With B2GP-PLYP-D3(BJ)//ωB97X-D3(BJ), we obtain for gaseous Fe(OAc)3 (name: tris(acetato)iron) (remark: not checked against measurements) an electron affinity at the fixed neutral geometry of 1.97 eV, an AEA of 2.66 eV and a vertical detachment energy of the anion of 3.44 eV.